Relaxed structures from a DFT study of an extra O atom in amorphous Ti38B25N37

They can include metastable forms, forms that only their symmetry keeps from distorting, and reference structures, such as a clean host or a free molecule. Many lattices were held, and may come from another functional. Learned potentials proposed many of the starting structures, and made any amorphous part.

A cell of the glass after its guest was taken out (30 B, 45 N and 45 Ti atoms), relaxed in r2SCAN:
120
Lattice="10.6804 0.2176 0.1712 0.2176 10.8489 0.3261 0.179 0.3321 10.3072" pbc="T T T"
Ti 2.417 1.973 0.218
N 4.553 1.557 0.259
B 1.938 6.438 0.351
N 5.905 4.772 0.527
N 9.246 5.967 0.676
B 10.611 2.175 0.806
Ti 5.83 6.837 0.849
N 7.491 7.905 0.83
N 4.297 8.303 0.81
Ti 2.219 8.715 0.934
N 7.704 2.162 0.985
Ti 4.406 10.445 1.004
N 2.456 10.783 1.031
Ti 8.107 4.261 1.078
Ti 0.327 10.66 1.14
N 10.227 3.488 1.278
N 0.958 7.03 1.313
B 8.252 6.807 1.407
N 3.058 3.44 1.451
Ti 7.021 0.293 1.555
Ti 0.302 5.068 1.602
N 9.17 9.599 1.873
B 6.731 2.467 2.127
Ti 4.489 2.037 2.213
Ti 2.632 6.404 2.539
N 5.895 9.781 2.486
Ti 9.156 2.034 2.554
Ti 5.755 4.542 2.563
Ti 10.413 8.201 2.795
Ti 7.4 8.475 2.766
B 2.828 3.423 2.929
B 7.35 6.133 2.853
N 7.472 3.393 3.004
Ti 4.47 8.457 2.958
B 9.381 10.526 3.001
N 4.539 6.31 3.068
B 5.121 10.8 3.181
Ti 2.442 10.943 3.166
B 5.896 6.852 3.258
N 1.879 4.574 3.42
N 10.023 5.98 3.39
N 2.476 1.981 3.46
B 2.232 8.58 3.454
N 4.331 3.506 3.599
B 8.783 6.761 3.585
B 10.934 10.744 3.563
N 8.177 11.036 3.789
N 1.305 7.596 3.942
Ti 8.746 4.454 4.025
N 5.003 0.429 4.219
N 9.994 2.866 4.158
N 8.719 8.031 4.378
N 3.073 9.351 4.416
Ti 0.847 5.806 4.553
Ti 1.188 2.928 4.742
Ti 3.626 4.879 4.846
B 0.431 10.91 5.011
Ti 6.737 0.903 5.142
B 9.921 1.709 5.069
Ti 4.082 2.059 5.101
Ti 9.168 9.812 5.144
Ti 7.203 6.576 5.34
N 6.057 2.789 5.674
B 6.369 4.238 5.668
N 5.457 5.336 5.681
N 7.823 4.499 5.762
N 2.695 6.337 5.77
Ti 1.908 8.22 5.909
N 0.389 9.732 5.881
N 0.193 4.681 5.999
Ti 4.017 10.207 6.043
N 8.816 1.675 6.073
N 2.797 3.411 6.052
N 2.768 0.808 6.436
B 2.176 2.157 6.741
B 5.395 1.999 6.776
Ti 4.391 6.756 6.805
N 7.803 10.338 6.801
B 8.481 0.597 7.024
Ti 9.198 5.132 7.12
Ti 7.536 2.867 7.224
Ti 1.558 5.516 7.234
N 8.007 6.73 7.174
N 3.512 8.686 7.158
Ti 10.566 2.077 7.366
N 0.775 7.383 7.448
Ti 7.184 8.575 7.569
Ti 3.916 3.632 7.763
Ti 10.573 9.365 7.833
N 5.54 2.359 8.225
N 9.295 3.355 8.182
B 1.682 2.636 8.391
N 4.653 5.426 8.401
N 9.647 11.149 8.449
Ti 6.585 11.169 8.421
B 8.636 7.034 8.462
Ti 2.317 0.338 8.566
Ti 2.376 7.892 8.633
N 8.973 8.421 8.721
Ti 6.725 5.695 8.832
N 5.932 7.534 8.913
Ti 4.699 9.066 8.932
B 2.207 4.123 9.009
B 4.577 1.587 9.137
B 8.344 4.14 9.081
B 4.606 6.765 9.073
N 4.643 11.001 9.157
B 10.845 11.184 9.338
B 0.571 1.687 9.385
Ti 8.784 1.785 9.561
Ti 10.683 4.107 9.554
B 1.625 5.559 9.566
B 8.928 5.797 9.551
B 0.927 9.484 9.57
Ti 10.719 7.312 9.714
Ti 6.312 3.173 10.124
Ti 8.856 9.724 10.242
N 7.512 11.119 10.184
Ti 3.765 5.062 10.388
B 3.741 7.417 10.473

A cell of the glass after its guest was taken out (30 B, 45 N and 45 Ti atoms), relaxed in r2SCAN:
120
Lattice="10.6804 0.2176 0.1712 0.2176 10.8489 0.3261 0.179 0.3321 10.3072" pbc="T T T"
Ti 2.461 1.927 0.242
N 4.635 1.467 0.335
B 1.925 6.419 0.383
N 5.867 4.736 0.573
N 9.22 5.966 0.675
B 10.627 2.169 0.819
N 7.434 7.861 0.828
N 4.296 8.268 0.843
N 7.694 2.162 0.995
Ti 5.748 6.747 0.965
Ti 2.219 8.685 0.997
Ti 8.089 4.263 1.133
Ti 4.4 10.376 1.053
Ti 0.36 10.661 1.17
N 2.468 10.768 1.176
N 10.213 3.481 1.284
B 8.191 6.753 1.39
N 0.954 7.013 1.351
N 3.092 3.401 1.483
Ti 6.973 0.298 1.566
Ti 0.268 5.07 1.636
N 9.222 9.533 1.909
B 6.748 2.454 2.17
Ti 4.53 1.98 2.293
Ti 2.655 6.349 2.547
N 5.913 9.741 2.489
Ti 9.167 2.006 2.56
Ti 5.752 4.492 2.641
Ti 7.429 8.454 2.758
B 7.389 6.101 2.861
Ti 10.45 8.161 2.864
B 2.857 3.386 2.96
N 4.568 6.278 3.047
Ti 4.508 8.431 3.041
B 9.403 10.5 3.004
N 7.495 3.357 3.064
B 5.929 6.795 3.239
B 5.134 10.749 3.213
Ti 2.446 10.894 3.267
N 10.021 5.991 3.448
N 2.501 1.937 3.486
N 1.885 4.544 3.452
B 2.263 8.506 3.488
B 10.94 10.756 3.587
N 4.323 3.471 3.66
B 8.776 6.747 3.673
N 8.198 11.047 3.749
N 1.329 7.542 3.992
N 10.038 2.853 4.141
Ti 8.767 4.434 4.092
N 5.066 0.454 4.213
N 8.701 8.036 4.416
N 3.11 9.26 4.464
Ti 0.848 5.771 4.596
Ti 1.208 2.897 4.741
Ti 3.609 4.852 4.906
B 0.443 10.915 5.045
Ti 6.806 1.023 5.119
B 9.919 1.715 5.075
Ti 4.082 1.946 5.188
Ti 9.186 9.829 5.154
Ti 7.083 6.642 5.314
N 6.033 2.832 5.746
B 6.353 4.28 5.726
N 5.427 5.36 5.68
N 7.804 4.559 5.794
N 2.699 6.335 5.849
N 5.726 8.289 5.891
N 0.358 9.703 5.881
Ti 4.376 9.794 5.938
Ti 1.889 8.251 5.971
N 8.795 1.78 6.052
N 2.841 3.43 6.097
N 10.832 4.865 6.208
N 2.789 0.833 6.501
B 5.429 1.989 6.829
B 2.201 2.203 6.766
Ti 4.439 6.902 6.769
N 7.83 10.445 6.78
B 8.509 0.689 7.021
Ti 9.163 5.254 7.223
Ti 7.541 2.92 7.252
Ti 1.53 5.473 7.264
N 7.755 6.752 7.281
Ti 7.08 8.667 7.28
N 3.378 8.831 7.295
Ti 10.568 2.231 7.36
N 0.724 7.362 7.464
Ti 3.951 3.616 7.844
Ti 10.535 9.359 7.867
N 9.605 0.46 7.969
N 9.27 3.428 8.235
N 5.559 2.322 8.283
Ti 2.414 0.333 8.356
B 1.701 2.658 8.416
N 4.608 5.462 8.412
B 8.419 7.131 8.545
Ti 6.634 11.178 8.471
Ti 2.33 7.896 8.675
N 8.937 8.476 8.718
Ti 6.62 5.679 8.83
Ti 4.725 8.986 8.986
B 2.225 4.123 9.063
B 8.3 4.196 9.113
B 4.568 6.776 9.051
B 4.598 1.533 9.2
N 4.686 10.941 9.206
B 0.615 1.689 9.389
B 10.844 11.186 9.352
Ti 8.809 1.791 9.565
Ti 10.672 4.138 9.59
B 1.618 5.542 9.607
B 8.854 5.841 9.562
Ti 10.67 7.253 9.643
B 0.917 9.486 9.586
Ti 6.301 3.172 10.154
N 7.624 11.084 10.172
Ti 8.82 9.61 10.346
Ti 3.784 5.05 10.421
B 3.752 7.395 10.485

A cell of the glass with one added O atom (30 B, 45 N, 1 O and 45 Ti atoms), relaxed in r2SCAN:
121
Lattice="10.5247 0.2052 0.09 0.2032 10.8167 -0.1243 0.0909 -0.1269 10.5253" pbc="T T T"
N 9.8 1.68 0.09
Ti 8.295 3.254 0.109
Ti 6.55 9.367 0.216
Ti 1.201 0.654 0.309
Ti 5.375 3.117 0.28
B 4.807 5.2 0.369
Ti 2.113 6.435 0.479
N 0.546 9.63 0.663
Ti 4.259 0.291 0.9
N 10.519 7.195 1.024
Ti 9.056 10.941 1.01
N 8.21 5.224 1.087
B 6.919 1.652 1.202
Ti 10.434 4.95 1.153
B 0.861 8.255 1.224
N 4.114 2.242 1.412
B 9.981 2.268 1.411
Ti 8.523 7.138 1.538
N 4.946 9.272 1.524
N 6.907 3.05 1.702
Ti 4.587 7.209 1.683
N 7.448 9.937 1.853
Ti 3.56 4.228 2.056
N 2.284 0.715 2.176
Ti 6.311 5.032 2.233
B 2.371 8.035 2.201
B 6.725 0.429 2.38
B 3.796 9.205 2.438
B 3.218 1.819 2.455
B 1.621 5.124 2.479
N 6.538 7.068 2.597
B 2.747 6.386 2.772
Ti 1.241 10.07 2.759
B 9.559 1.315 2.858
Ti 8.71 3.779 2.865
N 9.755 10.703 2.919
Ti 5.579 2.152 2.999
Ti 1.072 2.321 3.113
Ti 6.17 9.096 3.196
N 9.023 7.865 3.365
B 0.393 4.484 3.481
Ti 0.523 6.938 3.464
N 9.655 5.377 3.745
B 4.174 5.997 3.675
B 3.394 2.769 3.823
B 5.592 6.905 3.818
N 9.331 2.263 3.889
N 7.142 4.548 3.911
B 6.581 0.658 4.25
Ti 8.008 6.415 4.252
Ti 3.39 8.196 4.344
Ti 9.277 9.446 4.298
Ti 3.105 0.503 4.43
N 1.107 0.8 4.517
Ti 2.424 4.892 4.646
N 7.24 10.22 4.625
N 0.832 3.603 4.684
B 0.988 8.798 4.826
N 6.07 1.782 4.977
N 6.212 7.361 5.051
B 7.124 3.996 5.231
B 1.092 10.459 5.209
N 0.95 6.199 5.542
Ti 10.171 2.273 5.621
Ti 4.594 3.042 5.582
B 1.688 7.481 5.659
N 4.122 10.018 5.747
N 8.32 3.542 5.975
Ti 10.085 4.941 5.994
N 5.995 4.386 6.112
Ti 4.747 6.137 6.14
N 8.654 6.319 6.136
B 7.388 9.93 6.064
N 8.564 9.037 6.24
N 3.028 7.483 6.346
N 3.467 1.681 6.561
N 3.358 4.535 6.557
Ti 10.037 7.725 6.581
B 3.981 0.373 6.678
Ti 2.329 9.482 6.73
Ti 7.144 7.575 6.787
Ti 7.738 1.781 6.878
N 9.46 0.834 7.056
B 0.241 -0.025 7.159
Ti 2.131 3.042 7.16
N 7.039 10.859 7.202
N 10.604 3.361 7.282
Ti 7.501 4.927 7.323
Ti 1.89 5.811 7.382
N 5.394 7.809 7.717
Ti 5.425 9.774 7.657
Ti 8.878 9.974 7.957
B 0.345 4.196 8.212
B 5.497 6.475 8.272
B 1.378 0.327 8.4
Ti 4.526 4.386 8.441
Ti 3.47 7.655 8.536
N 8.031 2.562 8.637
N 8.132 6.291 8.569
Ti 3.829 1.218 8.735
Ti 10.155 2.003 8.69
N 9.659 8.236 8.701
N 5.448 2.558 8.766
B 2.845 9.959 8.807
N 1.742 1.709 8.997
B 6.753 3.367 8.964
N 1.636 6.934 9.066
B 8.367 7.612 9.142
Ti 10.34 6.32 9.28
Ti 0.845 8.799 9.271
Ti 6.745 0.988 9.438
N 5.522 10.454 9.53
N 10.364 4.165 9.736
Ti 1.95 3.57 9.835
O 8.218 10.34 9.787
B 4.982 6.489 9.904
Ti 6.94 5.62 10.04
N 3.187 10.572 10.055
N 3.654 4.355 10.444
N 3.936 7.371 10.37
N 7.715 7.67 10.467

A cell of the glass after its guest was taken out (30 B, 45 N and 45 Ti atoms), relaxed in r2SCAN:
120
Lattice="10.5247 0.2052 0.09 0.2032 10.8167 -0.1243 0.0909 -0.1269 10.5253" pbc="T T T"
N 9.79 1.688 0.093
Ti 8.298 3.289 0.094
Ti 6.514 9.299 0.211
Ti 1.228 0.656 0.311
Ti 5.375 3.118 0.279
B 4.8 5.215 0.391
Ti 2.111 6.431 0.484
N 0.569 9.625 0.659
Ti 4.33 0.331 0.873
N 10.529 7.195 1.037
Ti 9.051 10.923 0.959
B 6.902 1.611 1.14
N 8.205 5.229 1.083
Ti 10.435 4.954 1.165
B 0.867 8.254 1.236
N 4.118 2.254 1.422
B 9.968 2.256 1.409
N 4.915 9.307 1.549
Ti 8.546 7.136 1.554
N 6.929 3.026 1.67
Ti 4.577 7.217 1.701
N 7.442 9.917 1.818
Ti 3.566 4.232 2.065
N 2.294 0.712 2.188
Ti 6.318 5.038 2.222
B 2.362 8.031 2.215
B 6.751 0.416 2.36
B 3.23 1.811 2.466
B 1.623 5.12 2.49
B 3.775 9.207 2.462
N 6.536 7.068 2.6
B 9.547 1.287 2.842
B 2.741 6.386 2.787
Ti 1.235 10.072 2.752
Ti 8.707 3.743 2.859
N 9.75 10.674 2.9
Ti 5.612 2.163 2.991
Ti 1.067 2.304 3.112
Ti 6.172 9.096 3.185
N 9.023 7.857 3.385
B 0.396 4.47 3.486
Ti 0.524 6.933 3.478
N 9.654 5.362 3.733
B 4.171 5.997 3.685
B 3.409 2.769 3.829
B 5.592 6.899 3.823
N 9.338 2.233 3.884
N 7.135 4.527 3.894
B 6.596 0.65 4.237
Ti 8.013 6.397 4.253
Ti 9.271 9.447 4.3
Ti 3.388 8.203 4.361
Ti 3.107 0.51 4.454
N 1.103 0.792 4.513
N 7.247 10.213 4.624
N 0.836 3.593 4.689
Ti 2.425 4.888 4.655
B 0.979 8.796 4.836
N 6.09 1.779 4.968
N 6.219 7.331 5.059
B 7.138 3.996 5.225
B 1.105 10.452 5.207
N 0.945 6.194 5.548
Ti 10.173 2.271 5.624
Ti 4.599 3.045 5.592
B 1.678 7.479 5.667
N 4.129 10.007 5.754
N 8.35 3.547 5.947
Ti 10.091 4.93 6.001
N 6.021 4.376 6.124
N 8.649 6.302 6.133
B 7.372 9.915 6.067
Ti 4.736 6.142 6.159
N 8.547 9.019 6.256
N 3.016 7.483 6.36
N 3.466 1.672 6.547
N 3.359 4.532 6.567
Ti 10.026 7.719 6.588
B 3.982 0.36 6.686
Ti 2.329 9.483 6.739
Ti 7.736 1.782 6.83
Ti 7.137 7.558 6.786
N 9.465 0.817 7.007
B 0.253 -0.025 7.152
Ti 2.12 3.039 7.167
N 6.855 0.048 7.326
N 10.6 3.345 7.303
Ti 7.53 4.895 7.339
Ti 1.882 5.814 7.39
N 5.373 7.795 7.701
Ti 5.45 9.771 7.664
Ti 8.885 10.004 7.921
B 0.319 4.192 8.223
B 5.469 6.478 8.289
B 1.385 0.338 8.401
Ti 4.508 4.395 8.455
N 8.087 6.345 8.55
N 8.008 2.621 8.577
Ti 3.447 7.663 8.557
Ti 3.832 1.23 8.728
Ti 10.097 1.94 8.692
N 9.648 8.272 8.692
N 5.438 2.567 8.761
B 2.853 9.98 8.82
N 1.723 1.714 9.006
B 6.73 3.377 8.97
N 1.614 6.957 9.078
B 8.35 7.672 9.137
Ti 10.326 6.351 9.284
Ti 0.818 8.86 9.253
Ti 6.771 0.994 9.39
N 5.581 10.448 9.53
N 10.348 4.19 9.749
Ti 1.935 3.572 9.843
B 4.991 6.524 9.934
Ti 6.943 5.656 10.045
N 3.229 10.613 10.051
N 3.652 4.365 10.447
N 3.919 7.381 10.389
N 7.779 7.675 10.491

A cell of the glass after its guest was taken out (30 B, 45 N and 45 Ti atoms), relaxed in r2SCAN:
120
Lattice="10.5247 0.2052 0.09 0.2032 10.8167 -0.1243 0.0909 -0.1269 10.5253" pbc="T T T"
N 9.84 1.684 0.095
Ti 8.318 3.251 0.093
Ti 6.657 9.346 0.174
Ti 1.222 0.603 0.297
Ti 5.391 3.099 0.267
B 4.834 5.194 0.364
Ti 2.108 6.406 0.464
N 0.572 9.593 0.624
Ti 4.329 0.272 0.873
N 10.537 7.182 1.039
Ti 9.056 10.928 0.968
N 8.224 5.202 1.062
B 6.931 1.626 1.187
Ti 10.449 4.931 1.175
B 0.853 8.24 1.226
N 4.13 2.22 1.394
B 10.016 2.279 1.412
N 4.956 9.258 1.51
Ti 8.529 7.1 1.554
N 6.924 3.029 1.684
Ti 4.596 7.195 1.68
N 7.462 9.92 1.863
Ti 3.586 4.215 2.049
N 2.302 0.687 2.178
Ti 6.328 5.013 2.208
B 2.375 8.008 2.191
B 6.74 0.413 2.381
B 3.239 1.791 2.442
B 3.809 9.184 2.426
B 1.645 5.09 2.48
N 6.545 7.046 2.591
Ti 1.264 10.053 2.747
B 2.761 6.367 2.766
B 9.589 1.312 2.851
Ti 8.711 3.741 2.853
N 9.788 10.7 2.902
Ti 5.595 2.136 2.994
Ti 1.103 2.315 3.11
Ti 6.171 9.089 3.188
Ti 0.526 6.91 3.429
N 9.03 7.848 3.36
B 0.413 4.467 3.485
N 9.668 5.359 3.673
B 4.185 5.984 3.675
B 3.415 2.751 3.813
B 5.608 6.884 3.82
N 9.332 2.242 3.893
N 7.157 4.527 3.902
Ti 8.007 6.4 4.241
B 6.589 0.641 4.25
Ti 3.395 8.192 4.333
Ti 9.285 9.441 4.266
Ti 3.12 0.51 4.436
N 1.12 0.784 4.535
Ti 2.434 4.884 4.641
N 7.245 10.198 4.615
N 0.835 3.585 4.684
B 0.998 8.773 4.801
N 6.087 1.77 4.98
N 6.235 7.322 5.054
B 7.145 3.995 5.232
B 1.114 10.42 5.192
N 0.941 6.181 5.529
Ti 10.18 2.253 5.616
Ti 4.614 3.046 5.577
B 1.699 7.452 5.624
N 4.133 9.996 5.743
N 8.343 3.526 5.97
Ti 10.109 4.908 6.005
B 7.413 9.887 6.046
N 6.023 4.388 6.123
N 8.661 6.276 6.108
Ti 4.755 6.153 6.16
N 8.594 9.007 6.205
N 3.018 7.463 6.337
N 3.478 1.668 6.54
Ti 10.045 7.712 6.464
N 3.363 4.53 6.568
B 3.992 0.355 6.67
Ti 2.34 9.46 6.72
Ti 7.188 7.552 6.826
Ti 7.75 1.754 6.857
N 9.47 0.8 7.046
B 0.412 10.703 7.09
Ti 2.147 3.028 7.162
N 7.057 10.823 7.187
N 10.621 3.323 7.288
Ti 7.556 4.902 7.33
Ti 1.871 5.823 7.398
Ti 5.436 9.745 7.632
N 5.348 7.771 7.651
Ti 8.793 9.923 8.007
B 0.359 4.174 8.204
B 5.48 6.475 8.282
B 1.389 0.313 8.394
Ti 4.531 4.385 8.435
N 8.041 2.555 8.611
N 8.23 6.316 8.553
Ti 3.431 7.647 8.551
Ti 3.853 1.189 8.721
Ti 10.156 1.956 8.687
N 5.457 2.549 8.76
B 2.811 9.941 8.833
N 1.753 1.695 8.977
B 6.764 3.347 8.958
B 8.292 7.707 9.047
N 1.554 6.958 9.075
Ti 0.736 8.817 9.174
Ti 10.269 6.262 9.311
Ti 6.792 0.938 9.416
N 5.55 10.417 9.504
N 10.381 4.154 9.736
Ti 1.957 3.545 9.841
N 8.301 10.277 9.8
B 5.007 6.511 9.916
Ti 6.974 5.64 10.01
N 3.232 10.595 10.04
N 3.676 4.348 10.437
N 3.91 7.338 10.371
N 7.843 7.641 10.451

A cell of the glass with one added O atom (30 B, 45 N, 1 O and 45 Ti atoms), relaxed in r2SCAN:
121
Lattice="10.5247 0.2052 0.09 0.2032 10.8167 -0.1243 0.0909 -0.1269 10.5253" pbc="T T T"
N 9.755 1.598 0.12
Ti 8.302 3.2 0.105
Ti 6.671 9.212 0.143
Ti 1.252 0.676 0.288
Ti 5.384 3.061 0.268
B 4.809 5.15 0.369
Ti 2.109 6.362 0.489
N 0.546 9.586 0.662
Ti 4.346 0.202 0.871
Ti 9.015 10.842 0.871
N 1.039 2.678 1.105
N 8.261 5.13 1.128
N 10.525 7.15 1.058
B 6.938 1.583 1.204
Ti 10.499 4.729 1.2
B 0.858 8.214 1.243
N 4.118 2.178 1.385
B 10.133 2.307 1.391
N 4.97 9.201 1.519
Ti 8.534 7.02 1.562
N 6.919 2.985 1.703
Ti 4.569 7.147 1.698
N 7.487 9.848 1.842
Ti 3.526 4.192 2.036
N 2.378 0.582 2.244
Ti 6.302 4.981 2.219
B 2.368 8 2.205
B 6.748 0.354 2.363
B 3.817 9.146 2.432
B 3.303 1.702 2.473
B 1.59 5.136 2.547
N 6.528 6.998 2.594
B 2.721 6.36 2.803
Ti 1.309 10.003 2.773
B 9.606 1.38 2.923
Ti 8.66 3.756 2.931
O 9.809 10.771 2.895
Ti 5.574 2.089 2.984
Ti 1.231 2.339 3.13
Ti 6.185 9.024 3.176
N 8.993 7.832 3.387
B 0.328 4.456 3.513
Ti 0.479 6.919 3.464
B 4.139 5.945 3.687
B 3.393 2.733 3.803
B 5.559 6.845 3.812
N 9.594 5.342 3.868
N 9.016 2.126 3.96
N 7.085 4.513 3.961
B 6.556 0.604 4.234
Ti 7.957 6.376 4.318
Ti 3.342 8.178 4.341
Ti 9.256 9.417 4.295
Ti 3.119 0.469 4.453
N 1.074 0.764 4.535
N 7.218 10.174 4.612
N 0.77 3.544 4.688
Ti 2.384 4.84 4.661
B 0.952 8.746 4.826
N 5.997 1.709 4.962
N 6.172 7.302 5.039
B 1.07 10.401 5.189
B 7.069 3.99 5.297
Ti 10.068 2.239 5.564
Ti 4.571 2.993 5.591
N 0.895 6.145 5.578
B 1.643 7.422 5.658
N 4.069 9.956 5.754
N 8.26 3.536 6.048
Ti 10.021 4.876 6.035
B 7.347 9.877 6.052
N 5.921 4.334 6.188
Ti 4.703 6.134 6.169
N 8.541 8.982 6.173
N 8.588 6.282 6.319
N 2.969 7.423 6.348
N 3.434 1.622 6.537
N 3.298 4.478 6.574
Ti 9.987 7.675 6.576
B 3.928 0.308 6.689
Ti 2.286 9.414 6.737
Ti 7.058 7.607 6.784
Ti 7.72 1.73 6.881
N 9.441 0.759 7.026
B 0.386 10.674 7.082
Ti 2.088 2.963 7.154
N 7.017 10.797 7.207
N 10.567 3.282 7.287
Ti 7.406 4.991 7.351
Ti 1.859 5.757 7.412
N 5.282 7.745 7.646
Ti 5.384 9.726 7.647
Ti 8.831 9.857 7.968
B 0.304 4.131 8.219
B 5.609 6.47 8.298
B 1.346 0.248 8.398
Ti 4.514 4.324 8.424
Ti 3.441 7.592 8.542
N 9.626 8.041 8.642
Ti 3.809 1.189 8.719
Ti 10.1 1.921 8.676
N 8.031 2.431 8.661
N 5.455 2.488 8.768
B 2.831 9.906 8.824
N 1.712 1.634 8.927
B 6.781 3.286 8.959
B 8.228 7.642 8.983
N 1.602 6.894 9.091
Ti 0.772 8.77 9.251
Ti 6.741 0.855 9.402
Ti 10.362 6.251 9.423
N 5.531 10.319 9.522
N 10.315 4.108 9.719
N 8.245 10.228 9.798
Ti 1.903 3.436 9.909
B 5.011 6.472 9.916
Ti 6.939 5.543 9.995
N 3.211 10.562 10.046
N 3.646 4.309 10.428
N 3.925 7.288 10.375
N 7.816 7.428 10.368
